Simulation summary

- PbGe11Si2 (R3m): PET-OMat-S (machine-learned potential) frequency of the lowest Γ-point optical mode (negative values denote imaginary frequencies) 25.57 cm^-1
- KSeO4 (P-1): r2SCAN frequency of the lowest Γ-point optical mode (negative values denote imaginary frequencies) 60.99 cm^-1
- Cu2TiS3 (Cc): PET-OMAD-S (machine-learned potential) frequency of the lowest Γ-point optical mode (negative values denote imaginary frequencies) 36.84 cm^-1
- Ge6SSe4Te (Cm): PET-OMAD-S (machine-learned potential) frequency of the lowest Γ-point optical mode (negative values denote imaginary frequencies) 59.75 cm^-1
- Ga4AlAs5 (I-4), biaxially strained by +0.5% in the (001) plane: GFN1-xTB (tight binding) frequency of the lowest Γ-point optical mode (negative values denote imaginary frequencies) 73.19 cm^-1
- KRhSe2 (R-3m): PBEsol frequency of the lowest Γ-point optical mode (negative values denote imaginary frequencies) 102.6 cm^-1
- PbCr2O5 (P2_1/m): PBEsol (remark: not the ground state) frequency of the lowest Γ-point optical mode (negative values denote imaginary frequencies) 42.53 cm^-1
- NbMo (C2/m): HSE06 frequency of the lowest Γ-point optical mode (negative values denote imaginary frequencies) 186.4 cm^-1
- YAgSe2 (C2/m): PBEsol frequency of the lowest Γ-point optical mode (negative values denote imaginary frequencies) 54.09 cm^-1, mean high-frequency relative permittivity 8.682, static refractive index n(0) averaged over directions 2.947
- Sn4GaS8 (F-43m): HSE06 frequency of the lowest Γ-point optical mode (negative values denote imaginary frequencies) 48.70 cm^-1
- V3CoNi3Si5 (R3m): MACE-MPA-0 (machine-learned potential) frequency of the lowest Γ-point optical mode (negative values denote imaginary frequencies) 63.34 cm^-1
- FeWCl7 (P1): PET-OMat-S+D3(BJ) (machine-learned potential) frequency of the lowest Γ-point optical mode (negative values denote imaginary frequencies) 40.30 cm^-1
- Pb2SnS2Te (P3m1): PET-MAD-S 1.6 (machine-learned potential) frequency of the lowest Γ-point optical mode (negative values denote imaginary frequencies) 29.27 cm^-1
- TaPt6Sb (P4/mmm): MACE-MPA-0 (machine-learned potential) frequency of the lowest Γ-point optical mode (negative values denote imaginary frequencies) 18.20 cm^-1
- CrGeO4 (P-421m): MACE-MPA-0 (machine-learned potential) frequency of the lowest Γ-point optical mode (negative values denote imaginary frequencies) 140.2 cm^-1
- BaAs (P-6m2): PET-MAD-S 1.6 (machine-learned potential) frequency of the lowest Γ-point optical mode (negative values denote imaginary frequencies) 81.59 cm^-1